Calculations on ScAs (space group Fm-3m) (on the lattice of ScSb) with DFT-PBEsol yield a mean nearest-neighbour distance of 2.902 Å and a mean distance d_avg of the 6 nearest atoms from the As site of 2.902 Å.
With r²SCAN+D3(BJ), we obtain for TiPtSe4 (space group P2/m) (on the lattice of HfPtSe4) a mean nearest-neighbour distance of 2.543 Å and a mean distance d_avg of the 6 nearest atoms from the Ti site of 2.583 Å.
Calculations on Ba2CdB6O12 (space group R-3) (+3% shear strain between [1-100] and [0001]) with DFT-PBE yield a mean nearest-neighbour distance of 1.542 Å, a d_min(Ba–first shell) of 2.787 Å and a longest Ba–neighbour distance in the first coordination sphere of 3.018 Å.
With DFT-PBE, we obtain for Zr4MoN5 (space group R-3m, #166) (keeping the Ti4MoN5 lattice) a mean nearest-neighbour distance of 2.123 Å and a mean distance d_avg of the 6 nearest atoms from the Zr site of 2.146 Å.
With DFT-PBE, we obtain for TiNbO4 (space group I-4m2) (+1.5% uniaxial strain along [100], other dimensions held) a mean nearest-neighbour distance of 2.012 Å, a d_min(Nb–first shell) of 2.006 Å and a longest Nb–neighbour distance in the first coordination sphere of 2.045 Å.
Calculations on Ni15Al4Ge (space group P4/mmm) (+0.75% shear strain between [110] and [001]) with DFT-PBEsol yield a mean nearest-neighbour distance of 2.480 Å, a d_min(Al–first shell) of 2.479 Å and a longest Al–neighbour distance in the first coordination sphere of 2.506 Å.
Calculations on Ti3AlN (space group Pm-3m, #221) (under biaxial strain of +1.5% in the (001) plane, other dimensions fixed) with DFT-PBEsol yield a mean nearest-neighbour distance of 2.232 Å, a d_min(N–first shell) of 2.046 Å and a longest N–neighbour distance in the first coordination sphere of 2.076 Å.
With DFT-PBEsol, we obtain for a 2D slab of TbLaTe6 (under an in-plane biaxial strain of +0.8%) a mean nearest-neighbour distance of 3.136 Å, a z_max − z_min of the atomic positions of 9.124 Å, a d_min(Te–first shell) of 3.084 Å and a longest Te–neighbour distance in the first coordination sphere of 3.357 Å.
With DFT (r2SCAN), we obtain for TiSi2O6 (space group C2, #5) (under uniaxial strain of +2% in the [010] direction, other dimensions fixed) a mean nearest-neighbour distance of 1.641 Å, a d_min(Ti–first shell) of 1.806 Å and a longest Ti–neighbour distance in the first coordination sphere of 1.810 Å.
Calculations on a 2D slab of GeSb2Se2Te2 (uniaxial strain εyy = -2%, y in-plane and ⊥ shortest lattice vector) with rVV10 yield a mean nearest-neighbour distance of 2.884 Å, a z_max − z_min of the atomic positions of 11.10 Å, a d_min(Te–first shell) of 2.999 Å, a longest Te–neighbour distance in the first coordination sphere of 3.209 Å and a lateral strain ε_lat (in-plane) of 0.645 %.
With DFT-PBEsol, we obtain for InGaAlN3 (space group P3m1, #156) (under biaxial strain of +2.25% in the (0001) plane, other dimensions fixed) a mean nearest-neighbour distance of 1.980 Å, a d_min(N–first shell) of 1.900 Å and a longest N–neighbour distance in the first coordination sphere of 2.214 Å.
Calculations on WPtNi (space group Imm2, #44) (+2.4% shear, axes [001] and [100]) with DFT-PBEsol yield a mean nearest-neighbour distance of 2.619 Å, a d_min(Pt–first shell) of 2.618 Å and a longest Pt–neighbour distance in the first coordination sphere of 2.715 Å.
With DFT-PBE, we obtain for TiW (space group Cmmm, #65) (under biaxial strain of +3% in the (010) plane, other dimensions fixed) a mean nearest-neighbour distance of 2.801 Å, a d_min(W–first shell) of 2.801 Å and a longest W–neighbour distance in the first coordination sphere of 2.829 Å.
Calculations on a 2D slab of PbO with DFT-PBEsol yield a mean nearest-neighbour distance of 2.324 Å, a z_max − z_min of the atomic positions of 2.390 Å, a unit-cell edge length a of 3.986 Å and a mean distance d_avg of the 4 nearest atoms from the Pb site of 2.324 Å.
With DFT (r2SCAN), we obtain for TlBiCr2O6 (space group Pmm2, #25) (keeping the TlBiMo2O6 lattice) a mean nearest-neighbour distance of 2.048 Å and a mean distance d_avg of the 6 nearest atoms from the Cr site of 2.031 Å.
Calculations on GeBi4Te7 (space group P-3m1, #164) (+2.25% shear, axes [1-100] and [0001]) with rev-vdW-DF2 yield a mean nearest-neighbour distance of 3.069 Å, a d_min(Ge–first shell) of 3.005 Å and a longest Ge–neighbour distance in the first coordination sphere of 3.032 Å.
With DFT-PBEsol, we obtain for Ba2TiSnO6 (space group P4mm) (+3% uniaxial strain along [110], other dimensions held) a mean nearest-neighbour distance of 2.147 Å, a d_min(O–first shell) of 1.810 Å and a longest O–neighbour distance in the first coordination sphere of 2.136 Å.
Calculations on KSrCO3F (space group P-6m2, #187) (under uniaxial strain of +1.5% in the [0001] direction, other dimensions fixed) with DFT-PBEsol yield a mean nearest-neighbour distance of 1.843 Å, a d_min(O–first shell) of 1.298 Å and a longest O–neighbour distance in the first coordination sphere of 1.298 Å.
With DFT (r2SCAN), we obtain for Sr2OBr2 (space group Cmmm, #65) (keeping the Sr2OCl2 lattice) a mean nearest-neighbour distance of 2.687 Å and a mean distance d_avg of the 12 nearest atoms from the Br site of 3.329 Å.
Calculations on SiGe2N4 (space group P21/m, #11) (under biaxial strain of +1.5% in the (001) plane, other dimensions fixed) with DFT (r2SCAN) yield a mean nearest-neighbour distance of 1.790 Å, a d_min(N–first shell) of 1.736 Å and a longest N–neighbour distance in the first coordination sphere of 1.870 Å.
Calculations on TaVN2 (space group P-6m2, #187) (under biaxial strain of +2% in the (0001) plane, other dimensions fixed) with DFT (r2SCAN) yield a mean nearest-neighbour distance of 2.156 Å, a d_min(V–first shell) of 2.135 Å and a longest V–neighbour distance in the first coordination sphere of 2.135 Å.
Calculations on CaCdAsBr (space group P-6m2, #187) (keeping the CaCdAsCl lattice) with DFT-PBEsol yield a mean nearest-neighbour distance of 2.679 Å and a mean distance d_avg of the 5 nearest atoms from the Br site of 2.805 Å.
With r²SCAN+D3(BJ), we obtain for ordered SnS0.75SeTe0.25 (space group P3m1, #156) (keeping the W4S3Se4Te lattice) a mean nearest-neighbour distance of 2.662 Å and a mean distance d_avg of the 6 nearest atoms from the Sn site of 2.697 Å.
Calculations on ZrVCl6 (space group Fm-3m) (on the lattice of ZrTaCl6) with DFT-PBEsol yield a mean nearest-neighbour distance of 2.422 Å and a mean distance d_avg of the 6 nearest atoms from the V site of 2.417 Å.